Task: estimate the harmonic transition-state theory on optB88-vdW//rev-vdW-DF2 result for the reaction MoBr4* + B* → MoBr3* + BBr* on Mo(110) (remark: the same calculation in rev-vdW-DF2 missed its lab check on barriers; only an estimate, as no saddle converged; a reactant or product has no intact minimum; further bonds break past the saddle).
Answer: log10 of the forward rate constant in s⁻¹ (200 °C, per site at unit coverages) 3.2, log10 of the forward rate constant in s⁻¹ (300 °C, per site at unit coverages) 4.8 and log10 of the forward rate constant in s⁻¹ (400 °C, per site at unit coverages) 6.0

Q: What does RPBE//rev-vdW-DF2 give for scission of surface-bound Al(C2H5)3 into surface-bound Al(C2H5)2 and C2H5 on the Al/Rh termination of RhAl(110)?
A: The activation barrier from the adsorbed reactant is 0.36 eV and the energy of the transition state relative to the gas-phase reactant is 0.20 eV.

Q: What does r2SCAN give for Hf0.5Zr0.5O2:Gd,F (P21/c monoclinic) with 6.25% cation-site Gd and 3.12% anion-site F (fully relaxed, single Hf15Zr15Gd2O62F2 SQS) (remark: not checked against measurements)?
A: The shortest edge of the pseudocubic cell is 5.169 Å, the middle edge of the pseudocubic cell is 5.221 Å and the longest edge of the pseudocubic cell is 5.338 Å.

Q: What does r²SCAN+rVV10 give for the reaction SiH4(g) → SiH3* + H* (dissociative adsorption; SiH3 goes to the C atom and H to the Si atom) at an atom of a step's edge and a top atom bonded to it (bare C and bare Si) on stepped 4H-SiC(0001) surface with bilayer steps, H-terminated except at the reaction site (surface cell area 2.62 nm²)?
A: The Si-C distance at the transition state (a bond that the reaction forms) is 2.69 Å, the H-Si distance at the transition state (a bond that the reaction forms) is 1.70 Å, the Si-H distance at the transition state (a bond that the reaction breaks) is 1.63 Å and the lower bound on the transition state's imaginary frequency is 146 cm-1.